First-principles data

Calculations on Zn3Cd (R-3m) with HSE06 yield a computed band gap of 0.00 eV.